Calculated properties

DD-PBE0 on HSE06 geometries run on monoclinic zirconium oxide, C–F defect pair (C_O–F_O), charge 0, spin 1/2, on the O site with 4 Zr at a mean 2.21 Å and the O site with 3 Zr at a mean 2.09 Å, about C1 symmetry, nucleus: O with 4 Zr at 2.14 to 2.30 Å, 2.75 Å from the atom with the most spin (remark: this charge is never the stable one; the sign means little, as η is near 1) finished: nuclear quadrupole coupling constant of ¹⁷O = -0.65 MHz
r2SCAN on HSE06 geometries run on corundum (aluminium oxide), Pt substituting for Al, charge -2, spin 1/2, about C1 symmetry, nucleus: O with 3 Al at 1.76 to 1.89 Å and 1 Pt at 2.02 Å, 2.02 Å from the atom with the most spin (remark: this charge is never the stable one) finished: nuclear quadrupole coupling constant of ¹⁷O = 1.80 MHz, spin density integrated over the atom's Voronoi cell = 0.039 electrons
hybrid DFT (HSE06) run on cubic yttrium(III) oxide (space group Ia-3), N–N defect pair (N_O–N_O), charge +2, spin 1, about C2 symmetry, nucleus: O with 4 Y at 2.22 to 2.35 Å, 3.03 Å from the atom with the most spin, mean of 2 alike (remark: the sign means little, as η is near 1) finished: nuclear quadrupole coupling constant of ¹⁷O = 0.49 MHz, quadrupolar asymmetry parameter η_Q = 0.94
r2SCAN on HSE06 geometries run on monoclinic hafnium dioxide, Al–Y defect pair (Al_Hf–Y_Hf), charge -1, spin 1/2, about C1 symmetry, nucleus: O with 1 Al at 1.88 Å, 1 Hf at 2.14 Å and 1 Y at 2.53 Å, with the most spin (remark: this charge is never the stable one) finished: nuclear quadrupole coupling constant of ¹⁷O = -8.37 MHz, spin density integrated over the atom's Voronoi cell = 0.510 electrons
hybrid DFT (HSE06) run on zircon-type ZrSiO4, H in an interstitial position, charge 0, spin 1/2, about C1 symmetry, nucleus: O with 1 Si at 1.61 Å and 2 Zr at 2.16 to 2.19 Å, 2.16 Å from the atom with the most spin (remark: this charge is never the stable one; the sign means little, as η is near 1) finished: nuclear quadrupole coupling constant of ¹⁷O = -2.81 MHz, quadrupolar asymmetry parameter η_Q = 0.95
r2SCAN on HSE06 geometries run on A-lanthanum(III) oxide, Sn substituting for La, charge 0, spin 1/2, about C3v symmetry, nucleus: O with 4 La at 2.36 to 2.47 Å, 3.95 Å from the atom with the most spin (remark: this charge is never the stable one) finished: nuclear quadrupole coupling constant of ¹⁷O = -0.40 MHz, spin density integrated over the atom's Voronoi cell = 0.020 electrons
r2SCAN on HSE06 geometries run on HfSiO4 (space group I41/amd), P on Si's site next to Ti on Hf's site, charge -2, spin 1/2, about C1 symmetry, nucleus: O with 1 Si at 1.62 Å, 1 Ti at 2.05 Å and 1 Hf at 2.21 Å, 2.05 Å from the atom with the most spin (remark: the sign means little, as η is near 1) finished: nuclear quadrupole coupling constant of ¹⁷O = 2.31 MHz
r2SCAN on HSE06 geometries run on alpha-quartz germanium oxide (space group P3121), Al–N defect pair (Al_Ge–N_O), charge 0, spin 1, about C1 symmetry, nucleus: O with 2 Ge at 1.74 Å, 3.05 Å from the atom with the most spin finished: nuclear quadrupole coupling constant of ¹⁷O = -7.29 MHz, spin density integrated over the atom's Voronoi cell = 0.013 electrons